Simulation summary

compound & symmetry & case & theory & remark & ΔE_sub [eV] \\
\hline
6H-BaFeO3 & P63/mmc & Cd substituting for Fe (site 2 of 2), 1 in 6 & r2SCAN+rVV10 & - & 2.83 \\
hP12-B2W & P6_3/mmc & point defect Co_W, 1 out of 16 & r2SCAN+rVV10 & doubtful & 1.34 \\
RhSn2 & I4/mcm & In substituting for Sn, 1 in 16 & SevenNet-0 (machine-learned potential) & - & -0.03 \\
tetragonal PTa & I4_1md & point defect Cl_P, 1 out of 18 & r2SCAN+rVV10 & doubtful & 2.02 \\